Calculations on Ir4ZrY2Ge3 (No. 115) with r2SCAN meta-GGA yield an average imaginary part of the interband relative permittivity (800–2500 nm) of 24.
Calculations on BiAl2Au8 (No. 12) with r2SCAN meta-GGA yield an average imaginary part of the interband relative permittivity (800–2500 nm) of 67.
Calculations on InAgY (No. 189) with r2SCAN meta-GGA yield an average imaginary part of the interband relative permittivity (800–2500 nm) of 35.
With r2SCAN meta-GGA, we obtain for LaNiRuB2 (I-4m2) an average imaginary part of the interband relative permittivity (800–2500 nm) of 24.
With r2SCAN meta-GGA, we obtain for AuPd3As8 (No. 148) an average imaginary part of the interband relative permittivity (800–2500 nm) of 25.
With r2SCAN meta-GGA, we obtain for Zn3Ru (No. 139) an average imaginary part of the interband relative permittivity (800–2500 nm) of 25.
With r2SCAN meta-GGA, we obtain for γ-TiAl (P4/mmm) an average imaginary part of the interband relative permittivity (800–2500 nm) of 28.
Calculations on CuRu2Sc3 (No. 123) with r2SCAN meta-GGA yield an average imaginary part of the interband relative permittivity (800–2500 nm) of 28.
Calculations on CaPt2Au4 (I4/mmm) with r2SCAN meta-GGA yield an average imaginary part of the interband relative permittivity (800–2500 nm) of 39.
With r2SCAN meta-GGA, we obtain for Cu4Sr2Sb3As (No. 115) an average imaginary part of the interband relative permittivity (800–2500 nm) of 18.
With r2SCAN+rVV10, we obtain for ZnCa2Sb (No. 38) an average imaginary part of the interband relative permittivity (800–2500 nm) of 4.3.
With r2SCAN meta-GGA, we obtain for Y3Ag2Ga9 (Immm) an average imaginary part of the interband relative permittivity (800–2500 nm) of 38.
With r2SCAN meta-GGA, we obtain for Al2InZr2 (No. 127) an average imaginary part of the interband relative permittivity (800–2500 nm) of 30.
Calculations on Sn4Zn4La3 (No. 71) with r2SCAN meta-GGA yield an average imaginary part of the interband relative permittivity (800–2500 nm) of 28.
Calculations on NiRhZnGe (I-4m2) with r2SCAN meta-GGA yield an average imaginary part of the interband relative permittivity (800–2500 nm) of 21.
Calculations on AlGaRh2 (No. 51) with r2SCAN meta-GGA yield an average imaginary part of the interband relative permittivity (800–2500 nm) of 19.
Calculations on Cr3VTa2 (No. 166) with r2SCAN meta-GGA yield an average imaginary part of the interband relative permittivity (800–2500 nm) of 26.
Calculations on Pt4Fe5 (No. 139) with r2SCAN meta-GGA yield an average imaginary part of the interband relative permittivity (800–2500 nm) of 37.
Calculations on MnRhPt2 (P4/mmm) with r2SCAN meta-GGA yield an average imaginary part of the interband relative permittivity (800–2500 nm) of 62.
With r2SCAN meta-GGA, we obtain for Ga3Au2Ti3 (No. 71) an average imaginary part of the interband relative permittivity (800–2500 nm) of 41.
Calculations on IrLaBa (No. 164) with r2SCAN+rVV10 yield an average imaginary part of the interband relative permittivity (800–2500 nm) of 21.
With r2SCAN meta-GGA, we obtain for PtCaSb (No. 62) an average imaginary part of the interband relative permittivity (800–2500 nm) of 18.
With r2SCAN meta-GGA, we obtain for InNi4La2P3 (No. 115) an average imaginary part of the interband relative permittivity (800–2500 nm) of 24.
With r2SCAN meta-GGA, we obtain for SnPt3 (No. 194) an average imaginary part of the interband relative permittivity (800–2500 nm) of 30.